Ti2WMn3 (P4/mmm, no. 123) by MACE-MPA-0 (machine-learned potential) -> shear modulus (Hill average) 89.00 GPa, Young's modulus (Hill average) 235.8 GPa, elastic constant C11 385.9 GPa, elastic constant C12 138.7 GPa, elastic constant C13 146.5 GPa, elastic constant C33 383.4 GPa
Ca8Pt (Fm-3m, no. 225) by PBEsol -> shear modulus (Hill average) 10.66 GPa, Young's modulus (Hill average) 27.29 GPa, elastic constant C11 30.27 GPa, elastic constant C12 15.91 GPa, elastic constant C44 13.89 GPa, Poisson's ratio (Hill average) 0.280